Relaxed structures from a DFT study of Sc on Zr's site at the prismatic ⟨a⟩ edge dislocation in Zr (P63/mmc)

They can include metastable forms and reference structures, such as a clean host or a free molecule. Learned potentials proposed many of the starting structures, and made any amorphous part.

The defect in the dipole's cell (ScZr647), relaxed in PBEsol with the first 418 atoms held:
648
Lattice="42.8226 0 0 1.4974 33.2304 0 0 0 10.2462" pbc="T T T"
Zr 25.672 1.623 0.001
Zr 22.397 1.718 0.001
Zr 19.105 1.843 0.001
Zr 5.899 1.98 0.001
Zr 9.207 1.999 0
Zr 12.515 1.992 0
Zr 15.815 1.95 0.001
Zr 27.325 4.314 0.002
Zr 30.59 4.271 0.002
Zr 24.057 4.397 0.002
Zr 20.778 4.509 0.001
Zr 0.894 4.551 0.001
Zr 17.471 4.646 0.001
Zr 4.231 4.682 0.001
Zr 7.544 4.727 0
Zr 10.853 4.735 0
Zr 14.162 4.714 0.001
Zr 28.981 7.032 0.002
Zr 32.212 7.011 0.002
Zr 35.45 7.041 0.002
Zr 25.745 7.098 0.002
Zr 38.702 7.116 0.001
Zr 22.488 7.199 0.002
Zr 41.988 7.227 0.001
Zr 19.185 7.325 0.002
Zr 2.51 7.369 0
Zr 5.886 7.537 -0.001
Zr 15.815 7.493 0.002
Zr 9.193 7.571 0
Zr 12.492 7.559 0
Zr 27.467 9.833 0.002
Zr 30.615 9.784 0.002
Zr 33.768 9.786 0.002
Zr 36.917 9.84 0.002
Zr 24.33 9.92 0.002
Zr 40.05 9.937 0.001
Zr 21.213 10.041 0.002
Zr 43.151 10.082 0
Zr 18.153 10.219 0.001
Zr 3.355 10.304 0
Zr 6.324 10.525 0
Zr 15.158 10.459 0
Zr 9.267 10.57 -0.001
Zr 12.204 10.558 0.001
Zr 29.077 12.608 0.002
Zr 32.178 12.577 0.002
Zr 35.278 12.61 0.002
Zr 25.98 12.685 0.002
Zr 38.373 12.695 0.002
Zr 22.896 12.801 0.002
Zr 41.447 12.831 0.001
Zr 1.659 13.036 0
Zr 19.847 12.976 0.001
Zr 4.687 13.236 0
Zr 16.818 13.181 0.001
Zr 7.727 13.33 0
Zr 10.751 13.344 0
Zr 13.777 13.309 0.001
Zr 30.638 15.406 0.002
Zr 27.572 15.465 0.002
Zr 24.507 15.57 0.001
Zr 21.46 15.733 0.001
Zr 18.414 15.911 0.001
Zr 3.085 15.954 0
Zr 15.351 16.044 0
Zr 6.154 16.076 0
Zr 9.221 16.135 0
Zr 12.281 16.124 0
Zr 26.093 18.335 0.001
Zr 29.136 18.255 0.001
Zr 23.054 18.491 0.001
Zr 19.999 18.65 0.001
Zr 16.923 18.771 0
Zr 7.654 18.88 0
Zr 10.747 18.906 0
Zr 13.839 18.861 0
Zr 24.653 21.218 0.001
Zr 21.606 21.376 0
Zr 18.519 21.497 0
Zr 12.302 21.647 0
Zr 15.416 21.59 0
Zr 9.18 21.653 0
Zr 26.25 23.966 0.001
Zr 23.232 24.093 0
Zr 20.145 24.205 0
Zr 17.028 24.303 0
Zr 10.735 24.395 0
Zr 13.888 24.37 0
Zr 25.383 26.79 0
Zr 22.065 26.892 0
Zr 18.805 26.991 0
Zr 9.109 27.109 0
Zr 12.341 27.111 0
Zr 15.57 27.069 0
Zr 23.828 29.511 0.001
Zr 20.538 29.638 0
Zr 17.263 29.738 0
Zr 10.717 29.817 0
Zr 13.992 29.8 0
Zr 25.501 32.178 0.001
Zr 22.217 32.285 0.001
Zr 18.929 32.405 0.001
Zr 9.064 32.509 0
Zr 12.359 32.514 0
Zr 15.648 32.483 0.001
Zr 24.01 0.812 2.562
Zr 20.722 0.927 2.562
Zr 17.437 1.04 2.562
Zr 7.548 1.144 2.562
Zr 10.858 1.146 2.562
Zr 14.158 1.115 2.562
Zr 28.945 3.427 2.563
Zr 25.674 3.481 2.563
Zr 22.4 3.577 2.563
Zr 19.111 3.702 2.562
Zr 2.565 3.772 2.562
Zr 5.868 3.815 2.562
Zr 9.192 3.811 2.562
Zr 12.52 3.81 2.562
Zr 15.829 3.793 2.562
Zr 30.59 6.118 2.563
Zr 33.822 6.127 2.563
Zr 24.126 6.227 2.563
Zr 27.36 6.154 2.563
Zr 20.871 6.325 2.563
Zr 40.314 6.259 2.563
Zr 0.78 6.364 2.562
Zr 4.149 6.444 2.561
Zr 7.514 6.436 2.561
Zr 10.855 6.436 2.562
Zr 14.204 6.439 2.563
Zr 17.565 6.43 2.563
Zr 32.183 8.837 2.564
Zr 25.886 8.916 2.563
Zr 29.029 8.854 2.564
Zr 35.339 8.866 2.564
Zr 38.481 8.937 2.563
Zr 22.765 9.011 2.563
Zr 41.598 9.038 2.562
Zr 19.672 9.122 2.563
Zr 1.852 9.156 2.561
Zr 7.788 9.242 2.561
Zr 10.742 9.245 2.56
Zr 13.693 9.245 2.559
Zr 4.849 9.253 2.56
Zr 16.643 9.253 2.563
Zr 27.494 11.63 2.563
Zr 30.61 11.58 2.564
Zr 33.733 11.583 2.563
Zr 36.851 11.641 2.563
Zr 24.39 11.719 2.563
Zr 39.957 11.738 2.563
Zr 21.299 11.835 2.563
Zr 43.042 11.869 2.562
Zr 3.256 12.031 2.561
Zr 18.245 11.991 2.562
Zr 6.252 12.135 2.561
Zr 9.245 12.12 2.561
Zr 12.247 12.128 2.562
Zr 15.234 12.129 2.562
Zr 32.161 14.324 2.564
Zr 25.983 14.445 2.563
Zr 29.068 14.361 2.563
Zr 35.254 14.362 2.564
Zr 22.905 14.56 2.562
Zr 19.847 14.716 2.562
Zr 1.649 14.751 2.562
Zr 4.686 14.91 2.562
Zr 16.806 14.877 2.562
Zr 7.721 14.977 2.562
Zr 10.741 14.984 2.562
Zr 13.764 14.97 2.562
Zr 27.554 17.172 2.563
Zr 24.488 17.296 2.563
Zr 21.44 17.472 2.562
Zr 18.396 17.64 2.562
Zr 6.146 17.778 2.561
Zr 9.209 17.829 2.561
Zr 12.265 17.821 2.561
Zr 15.333 17.754 2.562
Zr 26.08 20.024 2.562
Zr 23.052 20.226 2.562
Zr 20.008 20.408 2.561
Zr 16.929 20.532 2.562
Zr 7.631 20.631 2.562
Zr 13.832 20.615 2.561
Zr 10.731 20.654 2.562
Zr 24.744 22.982 2.562
Zr 21.695 23.168 2.561
Zr 18.584 23.295 2.561
Zr 12.303 23.443 2.561
Zr 15.45 23.387 2.561
Zr 9.15 23.45 2.561
Zr 23.76 25.888 2.561
Zr 20.449 26.014 2.561
Zr 17.187 26.119 2.561
Zr 10.718 26.221 2.562
Zr 13.95 26.192 2.561
Zr 25.473 28.568 2.562
Zr 22.161 28.705 2.562
Zr 18.88 28.819 2.561
Zr 15.611 28.906 2.561
Zr 9.079 28.956 2.562
Zr 12.346 28.957 2.561
Zr 23.836 31.37 2.562
Zr 20.542 31.496 2.562
Zr 17.265 31.596 2.562
Zr 10.708 31.683 2.562
Zr 13.991 31.662 2.562
Zr 25.672 1.623 5.125
Zr 22.397 1.718 5.124
Zr 19.105 1.843 5.124
Zr 5.899 1.98 5.124
Zr 9.207 1.999 5.123
Zr 12.515 1.992 5.123
Zr 15.815 1.95 5.124
Zr 27.325 4.314 5.125
Zr 30.59 4.271 5.125
Zr 24.057 4.397 5.125
Zr 20.778 4.509 5.124
Zr 0.894 4.551 5.124
Zr 17.471 4.646 5.124
Zr 4.231 4.682 5.124
Zr 7.544 4.728 5.123
Zr 10.853 4.735 5.123
Zr 14.162 4.714 5.124
Zr 28.981 7.032 5.125
Zr 32.212 7.011 5.125
Zr 35.45 7.041 5.125
Zr 25.745 7.098 5.125
Zr 38.702 7.116 5.125
Zr 22.489 7.199 5.125
Zr 41.988 7.227 5.124
Zr 19.185 7.325 5.125
Zr 2.51 7.369 5.123
Zr 5.886 7.537 5.122
Zr 15.815 7.493 5.125
Zr 9.193 7.571 5.123
Zr 12.492 7.559 5.123
Zr 27.467 9.833 5.125
Zr 30.615 9.784 5.125
Zr 33.768 9.786 5.125
Zr 36.917 9.84 5.125
Zr 24.33 9.92 5.125
Zr 40.05 9.937 5.124
Zr 21.213 10.041 5.125
Zr 43.151 10.082 5.123
Zr 18.153 10.219 5.124
Zr 3.355 10.304 5.123
Zr 6.324 10.525 5.123
Zr 15.158 10.459 5.123
Zr 9.267 10.57 5.123
Zr 12.204 10.558 5.124
Zr 29.077 12.608 5.125
Zr 32.178 12.577 5.125
Zr 35.278 12.609 5.125
Zr 25.98 12.685 5.125
Zr 38.373 12.694 5.125
Zr 22.896 12.801 5.125
Zr 41.447 12.831 5.124
Zr 1.659 13.036 5.123
Zr 19.847 12.975 5.125
Zr 4.687 13.236 5.123
Zr 16.818 13.181 5.124
Zr 7.727 13.33 5.123
Zr 10.75 13.344 5.123
Zr 13.776 13.309 5.124
Zr 30.638 15.406 5.125
Zr 27.572 15.465 5.125
Zr 24.507 15.57 5.124
Zr 21.46 15.733 5.124
Zr 18.414 15.911 5.124
Zr 3.085 15.954 5.123
Zr 15.351 16.044 5.124
Zr 6.154 16.076 5.123
Zr 9.221 16.135 5.123
Zr 12.281 16.124 5.123
Zr 26.093 18.335 5.124
Zr 29.136 18.255 5.125
Zr 23.054 18.491 5.124
Zr 19.999 18.65 5.124
Zr 16.923 18.771 5.124
Zr 7.654 18.88 5.123
Zr 10.747 18.906 5.123
Zr 13.839 18.861 5.123
Zr 24.653 21.218 5.124
Zr 21.606 21.376 5.123
Zr 18.519 21.497 5.123
Zr 12.302 21.647 5.123
Zr 15.416 21.59 5.123
Zr 9.18 21.653 5.123
Zr 26.25 23.966 5.124
Zr 23.232 24.093 5.123
Zr 20.145 24.205 5.123
Zr 17.028 24.303 5.123
Zr 10.735 24.395 5.123
Zr 13.888 24.37 5.123
Zr 25.383 26.79 5.123
Zr 22.065 26.892 5.123
Zr 18.805 26.991 5.123
Zr 9.109 27.109 5.123
Zr 12.341 27.111 5.123
Zr 15.57 27.069 5.123
Zr 23.828 29.511 5.124
Zr 20.538 29.638 5.123
Zr 17.263 29.738 5.123
Zr 10.717 29.817 5.123
Zr 13.992 29.8 5.123
Zr 25.501 32.178 5.124
Zr 22.217 32.285 5.124
Zr 18.929 32.405 5.124
Zr 9.064 32.509 5.124
Zr 12.359 32.514 5.123
Zr 15.648 32.483 5.124
Zr 24.01 0.812 7.685
Zr 20.722 0.927 7.685
Zr 17.437 1.04 7.685
Zr 7.547 1.144 7.685
Zr 10.857 1.146 7.685
Zr 14.158 1.115 7.685
Zr 28.945 3.427 7.686
Zr 25.674 3.481 7.686
Zr 22.4 3.577 7.686
Zr 19.111 3.702 7.685
Zr 2.565 3.772 7.686
Zr 5.868 3.815 7.685
Zr 9.192 3.811 7.685
Zr 12.52 3.81 7.685
Zr 15.829 3.793 7.685
Zr 30.59 6.118 7.686
Zr 33.822 6.127 7.686
Zr 24.126 6.227 7.686
Zr 27.36 6.154 7.686
Zr 20.871 6.325 7.686
Zr 40.314 6.259 7.686
Zr 0.78 6.364 7.685
Zr 4.149 6.444 7.684
Zr 7.513 6.436 7.684
Zr 10.855 6.436 7.685
Zr 14.203 6.439 7.686
Zr 17.565 6.43 7.686
Zr 32.183 8.837 7.687
Zr 25.886 8.916 7.686
Zr 29.029 8.854 7.687
Zr 35.339 8.866 7.687
Zr 38.481 8.937 7.686
Zr 22.765 9.011 7.686
Zr 41.598 9.038 7.685
Zr 19.672 9.122 7.686
Zr 1.852 9.156 7.684
Zr 7.788 9.242 7.684
Zr 10.742 9.245 7.683
Zr 13.693 9.245 7.682
Zr 4.849 9.253 7.683
Zr 16.643 9.253 7.686
Zr 27.495 11.63 7.686
Zr 30.61 11.58 7.687
Zr 33.733 11.583 7.687
Zr 36.851 11.641 7.686
Zr 24.39 11.719 7.686
Zr 39.957 11.738 7.686
Zr 21.299 11.835 7.686
Zr 43.042 11.869 7.685
Zr 3.256 12.031 7.684
Zr 18.245 11.991 7.685
Zr 6.252 12.135 7.684
Zr 9.245 12.12 7.684
Zr 12.247 12.129 7.685
Zr 15.234 12.129 7.685
Zr 32.161 14.324 7.687
Zr 25.983 14.445 7.686
Zr 29.068 14.36 7.687
Zr 35.254 14.362 7.687
Zr 22.905 14.56 7.686
Zr 19.847 14.716 7.685
Zr 1.649 14.751 7.685
Zr 4.686 14.91 7.685
Zr 16.806 14.877 7.685
Zr 7.721 14.977 7.685
Zr 10.741 14.984 7.685
Zr 13.764 14.969 7.685
Zr 27.554 17.172 7.686
Zr 24.488 17.296 7.686
Zr 21.44 17.472 7.685
Zr 18.396 17.64 7.685
Zr 6.146 17.778 7.684
Zr 9.209 17.829 7.684
Zr 12.265 17.821 7.684
Zr 15.333 17.754 7.685
Zr 26.08 20.024 7.685
Zr 23.052 20.226 7.685
Zr 20.008 20.408 7.684
Zr 16.929 20.532 7.684
Zr 7.631 20.631 7.685
Zr 13.832 20.615 7.684
Zr 10.731 20.654 7.685
Zr 24.745 22.982 7.685
Zr 21.695 23.168 7.684
Zr 18.584 23.295 7.684
Zr 12.303 23.443 7.684
Zr 15.45 23.387 7.684
Zr 9.15 23.45 7.684
Zr 23.76 25.888 7.684
Zr 20.449 26.014 7.684
Zr 17.187 26.119 7.684
Zr 10.719 26.221 7.684
Zr 13.95 26.192 7.684
Zr 25.473 28.568 7.685
Zr 22.161 28.705 7.685
Zr 18.88 28.819 7.685
Zr 15.611 28.906 7.684
Zr 9.079 28.956 7.684
Zr 12.346 28.957 7.685
Zr 23.836 31.37 7.685
Zr 20.542 31.496 7.685
Zr 17.265 31.596 7.685
Zr 10.708 31.683 7.685
Zr 13.991 31.662 7.685
Zr 32.233 1.548 0.002
Zr 28.948 1.563 0.002
Zr 35.515 1.588 0.002
Zr 38.799 1.661 0.001
Zr 42.097 1.767 0.001
Zr 2.596 1.906 0.001
Zr 33.856 4.281 0.002
Zr 37.13 4.337 0.002
Zr 40.414 4.427 0.001
Zr 33.69 15.4 0.002
Zr 36.757 15.465 0.002
Zr 39.82 15.585 0.002
Zr 42.861 15.771 0.001
Zr 32.155 18.249 0.001
Zr 35.165 18.242 0.002
Zr 38.217 18.331 0.002
Zr 41.253 18.51 0.002
Zr 1.485 18.679 0.001
Zr 4.564 18.798 -0.001
Zr 36.62 21.049 0.003
Zr 27.658 21.091 0.001
Zr 30.644 21.107 0.002
Zr 33.647 21.116 0.002
Zr 39.637 21.219 0.003
Zr 42.681 21.395 0.001
Zr 2.95 21.515 0.001
Zr 6.06 21.604 0.001
Zr 29.193 23.988 0.003
Zr 32.146 23.99 0.002
Zr 35.118 24.002 0.002
Zr 41.019 24.106 0.001
Zr 1.303 24.222 0.001
Zr 4.431 24.311 0
Zr 7.577 24.373 0
Sc 38.85 26.747 0.003
Zr 28.743 26.793 0
Zr 32.09 26.798 0.001
Zr 35.433 26.811 0.001
Zr 42.175 26.896 0
Zr 2.639 26.994 0.001
Zr 5.879 27.067 0.001
Zr 27.112 29.432 0.001
Zr 30.426 29.421 0.002
Zr 33.758 29.422 0.002
Zr 37.083 29.414 0.001
Zr 40.379 29.493 0.001
Zr 43.701 29.614 0
Zr 4.169 29.728 0.001
Zr 7.443 29.793 0
Zr 28.782 32.109 0.001
Zr 32.086 32.082 0.001
Zr 35.398 32.092 0.001
Zr 38.691 32.15 0.001
Zr 41.986 32.233 0.001
Zr 2.483 32.369 0.001
Zr 5.777 32.467 0.001
Zr 27.29 0.741 2.563
Zr 30.583 0.715 2.562
Zr 33.882 0.726 2.563
Zr 37.166 0.784 2.563
Zr 40.462 0.885 2.563
Zr 0.961 1.021 2.562
Zr 4.253 1.106 2.562
Zr 32.221 3.414 2.563
Zr 35.497 3.451 2.563
Zr 38.777 3.526 2.563
Zr 42.073 3.64 2.563
Zr 37.06 6.178 2.563
Zr 38.341 14.454 2.564
Zr 41.42 14.579 2.563
Zr 30.619 17.101 2.563
Zr 33.677 17.095 2.564
Zr 36.75 17.174 2.563
Zr 39.818 17.304 2.563
Zr 42.862 17.496 2.563
Zr 3.083 17.67 2.562
Zr 29.12 19.912 2.562
Zr 32.141 19.887 2.562
Zr 35.157 19.898 2.567
Zr 38.21 20.015 2.566
Zr 41.234 20.243 2.565
Zr 1.453 20.434 2.563
Zr 4.532 20.556 2.562
Zr 27.73 22.743 2.562
Zr 30.68 22.669 2.562
Zr 33.615 22.671 2.561
Zr 36.555 22.701 2.569
Zr 39.535 22.993 2.568
Zr 42.57 23.196 2.562
Zr 2.86 23.317 2.561
Zr 5.998 23.403 2.561
Zr 27.135 25.716 2.562
Zr 30.452 25.67 2.563
Zr 33.754 25.672 2.561
Zr 37.041 25.673 2.564
Zr 40.492 25.901 2.575
Zr 43.798 26.041 2.563
Zr 4.242 26.133 2.562
Zr 7.486 26.199 2.562
Zr 28.782 28.512 2.562
Zr 32.094 28.498 2.564
Zr 35.414 28.508 2.567
Zr 38.713 28.552 2.558
Zr 42.05 28.717 2.561
Zr 2.536 28.831 2.564
Zr 5.811 28.909 2.562
Zr 30.428 31.237 2.563
Zr 33.741 31.236 2.564
Zr 27.126 31.271 2.563
Zr 37.051 31.254 2.561
Zr 40.344 31.345 2.564
Zr 43.674 31.492 2.563
Zr 4.148 31.594 2.562
Zr 7.426 31.657 2.562
Zr 32.234 1.547 5.124
Zr 28.948 1.562 5.125
Zr 35.515 1.589 5.125
Zr 38.798 1.66 5.125
Zr 42.096 1.766 5.124
Zr 2.595 1.906 5.124
Zr 33.857 4.281 5.125
Zr 37.13 4.337 5.125
Zr 40.414 4.427 5.125
Zr 33.691 15.401 5.125
Zr 36.757 15.466 5.125
Zr 39.82 15.586 5.125
Zr 42.86 15.772 5.124
Zr 32.156 18.249 5.125
Zr 35.17 18.247 5.125
Zr 38.215 18.333 5.125
Zr 41.251 18.512 5.124
Zr 1.484 18.68 5.124
Zr 4.565 18.798 5.123
Zr 27.658 21.09 5.124
Zr 30.643 21.107 5.124
Zr 33.645 21.113 5.125
Zr 36.63 21.072 5.127
Zr 39.632 21.225 5.125
Zr 42.682 21.395 5.125
Zr 2.951 21.515 5.124
Zr 6.06 21.604 5.123
Zr 29.191 23.988 5.125
Zr 32.142 23.988 5.125
Zr 35.094 23.99 5.126
Zr 38.018 23.95 5.127
Zr 41.036 24.108 5.125
Zr 1.31 24.219 5.123
Zr 4.431 24.31 5.123
Zr 7.578 24.374 5.123
Zr 28.748 26.793 5.123
Zr 32.101 26.797 5.125
Zr 35.457 26.795 5.125
Zr 38.818 26.771 5.125
Zr 42.176 26.893 5.125
Zr 2.636 26.994 5.124
Zr 5.878 27.067 5.123
Zr 27.113 29.431 5.124
Zr 30.428 29.42 5.124
Zr 33.763 29.42 5.125
Zr 37.098 29.421 5.124
Zr 40.368 29.469 5.124
Zr 43.695 29.617 5.123
Zr 4.169 29.728 5.124
Zr 7.443 29.793 5.123
Zr 28.783 32.108 5.124
Zr 32.088 32.082 5.124
Zr 35.404 32.09 5.125
Zr 38.691 32.147 5.124
Zr 41.982 32.229 5.124
Zr 2.482 32.369 5.124
Zr 5.777 32.467 5.124
Zr 27.291 0.741 7.686
Zr 30.583 0.716 7.686
Zr 33.882 0.726 7.686
Zr 37.166 0.784 7.686
Zr 40.462 0.885 7.685
Zr 0.961 1.021 7.685
Zr 4.253 1.106 7.685
Zr 32.221 3.414 7.686
Zr 35.497 3.451 7.686
Zr 38.777 3.526 7.686
Zr 42.073 3.64 7.685
Zr 37.06 6.178 7.686
Zr 38.341 14.454 7.687
Zr 41.42 14.579 7.686
Zr 30.62 17.101 7.686
Zr 33.677 17.095 7.686
Zr 36.75 17.174 7.688
Zr 39.818 17.304 7.686
Zr 42.862 17.496 7.685
Zr 3.083 17.67 7.684
Zr 29.12 19.912 7.686
Zr 32.14 19.887 7.686
Zr 35.157 19.898 7.685
Zr 38.211 20.015 7.686
Zr 41.234 20.241 7.686
Zr 1.454 20.434 7.686
Zr 4.533 20.556 7.685
Zr 27.731 22.744 7.685
Zr 30.679 22.668 7.687
Zr 33.613 22.67 7.688
Zr 36.554 22.703 7.684
Zr 39.538 22.991 7.681
Zr 42.571 23.197 7.687
Zr 2.86 23.317 7.686
Zr 5.999 23.403 7.685
Zr 27.135 25.717 7.683
Zr 30.452 25.669 7.685
Zr 33.752 25.672 7.688
Zr 37.044 25.675 7.687
Zr 40.487 25.901 7.676
Zr 43.8 26.041 7.684
Zr 4.243 26.133 7.685
Zr 7.486 26.199 7.684
Zr 28.783 28.511 7.686
Zr 32.093 28.499 7.686
Zr 35.414 28.51 7.683
Zr 38.711 28.552 7.691
Zr 42.05 28.718 7.686
Zr 2.535 28.831 7.683
Zr 5.811 28.909 7.685
Zr 30.428 31.237 7.686
Zr 33.741 31.236 7.685
Zr 27.126 31.271 7.685
Zr 37.051 31.254 7.688
Zr 40.343 31.346 7.684
Zr 43.674 31.492 7.684
Zr 4.148 31.593 7.685
Zr 7.425 31.657 7.685
Zr 38.014 23.864 10.244
